Task: estimate the harmonic transition-state theory on optB88-vdW//rev-vdW-DF2 result for the reaction AlH₃(N(CH₃)₃)* → AlH₂(N(CH₃)₃)* + H* on Rh(111) precovered with 6.0 Cl per nm² (1.01 nm² cell) (remark: the same calculation in rev-vdW-DF2 missed its lab check on clean surfaces' barriers; the saddle has no imaginary mode on a rigid slab; the saddle is mainly another motion than the bond's breaking; may be too fast, as any rise to the separated fragments isn't counted).
Answer: log10 of the reactive sticking coefficient at 300 °C, neglecting site blocking by the layer 0.0

Q: What does harmonic transition-state theory on optB88-vdW//rev-vdW-DF2 give for the reaction HCHO* → CH₂* + O* on Mo(110) with 1.1 toluene per nm² preadsorbed (1.75 nm² cell) (remark: the same calculation in rev-vdW-DF2 missed its lab check on clean surfaces' barriers; any barrier to entering the layer is left out)?
A: The log10 of the reactive sticking coefficient at 300 °C, neglecting site blocking by the layer is 0.0.

Q: What does harmonic transition-state theory on rev-vdW-DF2 give for the reaction Ru(dmpd)2* → Ru(dmpd)* + dmpd* on Ru(10-15) precovered with 5.9 CO per nm² (1.69 nm² cell, dmpd: 2,4-dimethylpentadienyl) (remark: this method missed its lab check on clean surfaces' barriers; a lower path may have been missed; any barrier to entering the layer is left out; DFT didn't follow the whole path; may be too fast, as any rise to the separated fragments isn't counted)?
A: The log10 of the reactive sticking coefficient at 300 °C, neglecting site blocking by the layer is 0.0.

Q: What does harmonic transition-state theory on RPBE//rev-vdW-DF2 give for the reaction Ir(EtCp)(chd)* → Ir(cyclo[C(CHCH3)CHCHCHCH])(chd)* + H* on Ir(111) precovered with 5.6 NH per nm² (1.61 nm² cell, chd: 1,3-cyclohexadiene) (remark: the barrier may be too high, as the path starts above the reactants' lowest state; counts from the reactant's rearranged layer; the top may be too high, as its layer is in a higher form than the reactant's; the search may have missed a lower arrangement of the layer; may be too fast, as any rise to the separated fragments isn't counted)?
A: The log10 of the reactive sticking coefficient at 300 °C, neglecting site blocking by the layer is -23.4.